DFT results

| formula | symmetry | system | method | result |
|---|---|---|---|---|
| HfTi₇Si₈ (hafnium titanium silicide) | Pm | -0.5% uniaxial strain along [010] | r²SCAN | calculated band gap Eg 0.00 eV |
| cubic Laves phase Co₂Ti | - | - | PET-OMat-S (machine-learned potential) | lowest zone-center optical phonon frequency (negative if imaginary) 53.09 cm-1 |